Simulation summary

Q: What does r2SCAN+SOC give for Si-site Sb (SbSi) in ZnCu2SiSe2Te2 (space group C2) (1/4 substitution) (remark: doubtful: it includes the strain energy of another functional's geometry)?
A: The substitution energy is 1.10 eV.

Q: What does r2SCAN+rVV10 give for Ta-site Hf (HfTa) (site 2 of 2) in Mo8Ta3 (space group C2/m) (1/9 substitution) (remark: doubtful: it includes the strain energy of another functional's geometry)?
A: The substitution energy is 0.26 eV.

Task: estimate the r²SCAN result for the (11-20) CuNi3 surface (space group R-3m) (slab thickness = 3.7 Å).
Answer: N(E) within ~0.2 eV of E_F 0.819 states/eV per atom, spin polarization near the Fermi level -64.33 % and largest single-site spin moment (m_max) 0.873 μ_B

Q: What does LDA give for a neutral In vacancy defect (VIn) in InBa3S4Cl (space group I4/mcm) (simulation box of 36 atoms)?
A: The total magnetic moment per cell is 1 μ_B and the largest single-site spin moment (m_max) is 0.401 μ_B.